Simulation summary

1. B2H6 adsorbed on Si(110), with one H on each top Si atom, coverage 0.80 per nm², intact: HSE06-D3//r2SCAN+rVV10 (remark: not checked against measurements) adsorption energy E$_{ads}$ (negative = exothermic) -0.23 eV
2. Na on Ta's site in amorphous Ru37Ta37N26, mean over sites: PBEsol on r2SCAN geometries (remark: not checked against measurements; a learned potential made the glass; only 2 sites gave a value; sites were chosen for an easy hop of the host's atom) impurity–vacancy binding energy with a neighboring V_Ta (positive values mean attraction) -0.30 eV
3. (0001)-oriented β-Si$_3$N$_4$ with surface concentrations of 6.0 × 10¹⁴ NH$_2$/cm² and 6.0 × 10¹⁴ NH/cm², N atom (in NH; bonded to H, and to N and Si of the surface) of reacted NH (turned into H3N2 (with NH2 from the slab, on Si)), at a coverage of 0.67/nm²: r2SCAN ΔSCF on r2SCAN+rVV10 geometries (remark: not checked against measurements; other products may be lower) shift in N 1s core ionisation energy relative to nitrogen attached to 3 H in NH$_3$ gas -2.81 eV, ΔBE_initial(N 1s) vs. N bonded to 3 H in NH$_3$(g) -0.24 eV, final-state relaxation contribution to the N 1s chemical shift from nitrogen bonded to 3 hydrogen atoms in the free NH$_3$ molecule -2.57 eV
4. C2 adsorbed on Ru/Si-terminated CsCl-type RuSi(110): optB88-vdW//rev-vdW-DF2 (remark: the same calculation in rev-vdW-DF2 missed its lab check) energy of formation from CH$_4$(g) and H$_2$(g) 4.23 eV
5. a free-standing (010) film of 6 cation layers cut from polar orthorhombic (Pca21) HfO2, polar axis c, with 1 × (O replaced by 2 Cl) on each face per 26 Å² cell: r2SCAN+rVV10 (remark: not checked against measurements) polar displacement in the middle of the film as a fraction of the bulk value, along the bulk displacement direction 105 %, magnitude of the cation off-centring relative to the anions, parallel to the surface, at the centre of the film 0.302 Å, magnitude of the out-of-plane cation–anion polar displacement at the film center 0.000 Å
6. gas-phase dissociative electron attachment e⁻ + HfF4(PMe3) → HfF4⁻ + PMe3: ωB97M-V//ωB97X-D3(BJ) (remark: not checked against measurements) thermochemical threshold at 0 K 0.52 eV
7. bare Co(0001) slab, C atom (in C2H5; bonded to 2 H and C, and to 3 Co of the surface) of reacted AlEt3 (split into C4H10Al (on Co) and C2H5 (on Co)), at a coverage of 1.19/nm²: RPBE ΔSCF on r2SCAN+rVV10 geometries (remark: not checked against measurements; other products may be lower) core-level C 1s binding-energy shift (relative to C bonded to 2 H, C and Al in gaseous AlEt3, after adding the adsorbate-free surface's work function) -0.33 eV
8. Mo(110), with half a layer of O in threefold hollows (2×1), reaction SiMe3(NMe2) → SiMe3* + NMe2* (dissociative adsorption), 1.12 nm² cell: r2SCAN+rVV10 TS bond length of the Si–N bond that is cleaved 2.18 Å, lower-bound estimate of the transition structure's imaginary frequency 52 cm-1
9. amorphous Ga2O3, O atom (bonded to 3 Ga at 1.85 to 1.87 Å), defect-free, quenched sample 2: r²SCAN (remark: such values missed their lab check; a learned potential made the glass) ¹⁷O quadrupole coupling constant (C_Q) 5.79 MHz, quadrupolar asymmetry parameter η$_Q$ 0.12
10. Si$_{0.5}$Ge$_{0.5}$(100)-(2×1) bearing one H on each dimer atom, following adsorption of 1.6 HCl per square nanometre, 1.23 nm^2 surface supercell: rev-vdW-DF2//r2SCAN+rVV10 (remark: a rebuilt layer, which a real surface needn't reach; one random arrangement of the alloy; r2SCAN+rVV10 missed its lab check on level shifts) vacuum level shift relative to the unmodified surface, referenced to the electrostatic potential deep in the slab 0.34 eV
11. TiC (space group Fm$\bar{3}$m), Zn on the C site ($\mathrm{Zn_{C}}$), chemical-potential range limited by precipitation of the pure elements or by vacancies forming spontaneously, without other compounds as competing phases: r²SCAN (remark: not checked against measurements) solution energy of Zn under Ti-rich conditions, relative to bulk Zn 2.79 eV, solution energy of Zn under C-rich conditions, relative to bulk Zn 3.60 eV
12. elementary step CF$_3$C(O)$_2$CHC(CF$_3$)O* + * → CHC(CF$_3$)O* + CF$_3$C(O)O* on Cu(111): optB88-vdW//rev-vdW-DF2 (remark: not checked against measurements) ΔE of reaction with adsorbates at infinite separation -0.31 eV
13. SiF$_4$ adsorbate on a free graphene layer, non-dissociative adsorption, θ = 0.77 nm⁻²: r2SCAN+rVV10 net QTAIM charge of the adsorbate -0.02 e, ΔΦ 0.02 eV
14. c-BN, C interstitial defect ($\mathrm{C_{i}}$), q = +1, S = 1/2, n$_{def}$ = 1 × 10²⁰ cm⁻³, no scattering by free electrons or holes: PBEsol (partly with r2SCAN force constants) + T-matrix and Boltzmann transport (remark: the same calculation in r2SCAN missed its lab check on dopants that give free carriers; the defect's scattering is probably a little low; leaves out scattering by the defect's spin or reorientation; from a small supercell, whose images affect the defect strongly) mode-averaged phonon-defect scattering rate at 3 THz with only the interatomic force constants (IFCs) perturbed 0.40 ns⁻¹, mode-averaged phonon-defect scattering rate at 4 THz with only the interatomic force constants (IFCs) perturbed 1.4 ns⁻¹, mode-averaged phonon-defect scattering rate at 6 THz with only the interatomic force constants (IFCs) perturbed 10 ns⁻¹, mode-averaged phonon-defect scattering rate at 8 THz with only the interatomic force constants (IFCs) perturbed 58 ns⁻¹, mode-averaged phonon-defect scattering rate at 12 THz with only the interatomic force constants (IFCs) perturbed 180 ns⁻¹, mode-averaged phonon-defect scattering rate at 16 THz with only the interatomic force constants (IFCs) perturbed 110 ns⁻¹
15. aqueous Ga–P oxidation reaction between Br$_2$ and the Ga(OH)$_2$(H$_2$O)–PH$_2$ molecular cluster model of GaP, with 3 extra water molecules treated explicitly, 1 mol L⁻¹ etchant, oxidation via a multistep mechanism: LC-ωPBE-D3(BJ)/SMD//B3LYP-D4 (remark: this method missed its lab check; no saddle was found, so a constrained structure stands in for it; in ωB97M-V/SMD it lies below a neighboring minimum, so is no barrier from that side; includes the metal's uptake of water; the metal may hold too few waters) Gibbs energy of the first transition state relative to the separated reactants (P-Br forms and Br-Br breaks, 25 °C) 4.7 kJ/mol
16. isolated neutral Ti–Zn atom pair, lowest-energy state found, with respect to the isolated atoms: scalar-relativistic ωB97M-V (remark: not checked against measurements) two-body interaction energy at 0.5 Å separation 1151.1 eV, two-body interaction energy at 0.6 Å separation 605.5 eV, two-body interaction energy at 0.7 Å separation 346.3 eV, two-body interaction energy at 0.8 Å separation 211.9 eV, two-body interaction energy at 0.9 Å separation 134.7 eV, two-body interaction energy at 1 Å separation 86.69 eV